First-principles data

KNiIrCl₆ [P312]; r²SCAN+U+rVV10; formation enthalpy -1.1 eV atom⁻¹
BaCdAs₂O₇ [P1̄]; r2SCAN meta-GGA; formation enthalpy -1.9 eV atom⁻¹
Ta6RuGa [Pm-3]; r2SCAN meta-GGA; formation enthalpy -0.2 eV atom⁻¹
Ba₃Au₄ [Cmcm]; r2SCAN meta-GGA; formation enthalpy -0.8 eV atom⁻¹
LaCo₂Zn [R3̄m]; r2SCAN meta-GGA; formation enthalpy -0.1 eV atom⁻¹
Rh₂BiSb [P2₁/c]; r2SCAN meta-GGA; formation enthalpy -0.4 eV atom⁻¹
Mg2PdF8 [C2/m]; r2SCAN meta-GGA; formation enthalpy -2.7 eV atom⁻¹
UTa₃O₁₀ [Fddd]; r²SCAN+U; formation enthalpy -3.3 eV atom⁻¹